Computed values

Q: What does CHGNet 0.3.0 (machine-learned potential) give for rock-salt YAs in No. 225 (-0.75% uniaxial strain parallel to [001])?
A: The lowest Γ-point phonon frequency excluding acoustic modes (imaginary reported as negative) is 101.9 1/cm.

Q: What does PET-OMAD-S (machine-learned potential) give for orthorhombic Nb2AsP in No. 44?
A: The lowest Γ-point phonon frequency excluding acoustic modes (imaginary reported as negative) is 149.7 1/cm.

Task: estimate the DFT (r2SCAN) result for Zn2SSe in P3m1.
Answer: lowest Γ-point phonon frequency excluding acoustic modes (imaginary reported as negative) 46.87 1/cm

Task: estimate the DFT-PBE result for tetragonal HfTiN2 in No. 129.
Answer: lowest Γ-point phonon frequency excluding acoustic modes (imaginary reported as negative) 113.0 1/cm